Task: estimate the DFT (LDA) result for C49-TiSi₂ (+3% shear strain between [100] and [010]).
Answer: near-Fermi-level density of states (DOS, window half-width ≈ 0.2 eV) 0.260 states/eV per atom, strain energy 4.819 meV atom⁻¹ and shearing stress (τ) 3.761 GPa

Task: estimate the AM05 result for MnCoTe2 (Pmma).
Answer: near-Fermi-level density of states (DOS, window half-width ≈ 0.2 eV) 0.903 states/eV per atom, spin polarization near the Fermi level -0.14 % and largest on-site spin moment 2.806 μB

Q: What does DFT-r2SCAN give for rutile-type IrO₂?
A: The near-Fermi-level density of states (DOS, window half-width ≈ 0.2 eV) is 0.469 states/eV per atom.

Task: estimate the PBE+D3(BJ) result for B2 LuMg (Pm-3m).
Answer: near-Fermi-level density of states (DOS, window half-width ≈ 0.2 eV) 1.081 states/eV per atom and ⟨v_F⟩ 3.739 10⁵ m/s

Q: What does DFT-PBEsol give for CSi₇ (R3, No. 146) (+0.8% biaxial strain in the (0001) plane)?
A: The near-Fermi-level density of states (DOS, window half-width ≈ 0.2 eV) is 0.142 states/eV per atom, the strain energy is 1.266 meV atom⁻¹ and the mean in-plane normal stress in the tension-positive convention is 1.670 GPa.

Q: What does rSCAN give for WMoN2 (Pmc21) (-2.4% biaxial strain in the (010) plane)?
A: The near-Fermi-level density of states (DOS, window half-width ≈ 0.2 eV) is 0.346 states/eV per atom, the strain energy is 27.40 meV atom⁻¹ and the mean in-plane normal stress in the tension-positive convention is -18.43 GPa.

Q: What does DFT-r2SCAN give for ordered NiAs₀.₅Sb₀.₅ (P-6m2, No. 187)?
A: The near-Fermi-level density of states (DOS, window half-width ≈ 0.2 eV) is 0.459 states/eV per atom and the ⟨v_F⟩ is 6.275 10⁵ m/s.

Q: What does DFT (LDA) give for SrCuOS (Pmmm, No. 47) (remark: doubtful)?
A: The near-Fermi-level density of states (DOS, window half-width ≈ 0.2 eV) is 0.323 states/eV per atom.

Task: estimate the DFT-r2SCAN result for PtSn₄ (Ccce, No. 68) (+2% biaxial strain in the (001) plane).
Answer: near-Fermi-level density of states (DOS, window half-width ≈ 0.2 eV) 0.333 states/eV per atom, strain energy 7.241 meV atom⁻¹ and mean in-plane normal stress in the tension-positive convention 2.330 GPa

Task: estimate the DFT (LDA) result for Ca₂FeSnO₆ (P4/mmm, No. 123) (remark: doubtful).
Answer: near-Fermi-level density of states (DOS, window half-width ≈ 0.2 eV) 0.133 states/eV per atom and spin polarization near the Fermi level -32.88 %

Q: What does DFT-PBEsol give for Ta₂TiVC₄ (Pmmm, No. 47)?
A: The near-Fermi-level density of states (DOS, window half-width ≈ 0.2 eV) is 0.375 states/eV per atom.

Task: estimate the vdW-DF-cx result for Ta₂VC₃ (P-6, No. 174).
Answer: near-Fermi-level density of states (DOS, window half-width ≈ 0.2 eV) 0.487 states/eV per atom, modulus of rigidity (Hill average) 82.06 GPa, aggregate Young's modulus Y (VRH) 223.0 GPa, second-order elastic constant C11 304.9 GPa, second-order elastic constant C12 231.2 GPa and second-order elastic constant C13 192.3 GPa

Task: estimate the DFT-r2SCAN result for WTi₃Si₂Ge₂ (Pm, No. 6) (-3.6% biaxial strain in the (001) plane, other dimensions held) (remark: doubtful: the average over energy may be far from the value at the Fermi level itself, and can even change the other way).
Answer: near-Fermi-level density of states (DOS, window half-width ≈ 0.2 eV) 0.408 states/eV per atom

Task: estimate the DFT-PBEsol result for L12 TiPt3 (Pm-3m).
Answer: near-Fermi-level density of states (DOS, window half-width ≈ 0.2 eV) 0.424 states/eV per atom and ⟨v_F⟩ 2.593 10⁵ m/s

Q: What does DFT-PBEsol give for Ni2GeSi (P21/m) (-1% biaxial strain in the (001) plane)?
A: The near-Fermi-level density of states (DOS, window half-width ≈ 0.2 eV) is 0.278 states/eV per atom and the mean in-plane normal stress in the tension-positive convention is -2.933 GPa.

Q: What does DFT-PBEsol give for Sc₆NiTe₂ (P-62m, No. 189) (-0.8% uniaxial strain along [11-20])?
A: The near-Fermi-level density of states (DOS, window half-width ≈ 0.2 eV) is 1.255 states/eV per atom, the strain energy is 0.084 meV atom⁻¹ and the uniaxial stress (tension positive) is -0.473 GPa.

Task: estimate the PBE+U result for Zn₂TiMnO₆ (P4/mmm, No. 123) (remark: doubtful).
Answer: near-Fermi-level density of states (DOS, window half-width ≈ 0.2 eV) 0.175 states/eV per atom and spin polarization near the Fermi level 17.43 %

Task: estimate the DFT (LDA) result for NbRuNiSi₂ (I-4m2, No. 119).
Answer: near-Fermi-level density of states (DOS, window half-width ≈ 0.2 eV) 0.568 states/eV per atom

Q: What does DFT-PBEsol give for Fe₂PtCo (Pmmm, No. 47)?
A: The near-Fermi-level density of states (DOS, window half-width ≈ 0.2 eV) is 1.017 states/eV per atom, the ⟨v_F⟩ is 3.099 10⁵ m/s, the spin polarization near the Fermi level is -58.92 % and the largest on-site spin moment is 2.688 μB.

Q: What does DFT-PBEsol give for TaMoSe4 (P-6m2) (+1.6% uniaxial strain along [11-20], other dimensions held)?
A: The near-Fermi-level density of states (DOS, window half-width ≈ 0.2 eV) is 0.425 states/eV per atom.

Q: What does DFT-PBEsol give for WRuCuAl (Pmmm, No. 47) (at 2.5 GPa)?
A: The near-Fermi-level density of states (DOS, window half-width ≈ 0.2 eV) is 0.473 states/eV per atom and the ⟨v_F⟩ is 5.108 10⁵ m/s.

Task: estimate the rev-vdW-DF2 result for Nb2ZrPdSi4 (Pm) (on the lattice of Nb2TiPdSi4).
Answer: near-Fermi-level density of states (DOS, window half-width ≈ 0.2 eV) 0.381 states/eV per atom

Q: What does WC give for SrPbRu₂O₆ (I-42m, No. 121) (+1% biaxial strain in the (001) plane)?
A: The near-Fermi-level density of states (DOS, window half-width ≈ 0.2 eV) is 0.561 states/eV per atom, the spin polarization near the Fermi level is -27.54 % and the largest on-site spin moment is 1.131 μB.

Q: What does r2SCAN+rVV10 give for AgIn (P-6m2) (+1% biaxial strain in the (11-20) plane)?
A: The near-Fermi-level density of states (DOS, window half-width ≈ 0.2 eV) is 0.258 states/eV per atom and the ⟨v_F⟩ is 12.10 10⁵ m/s.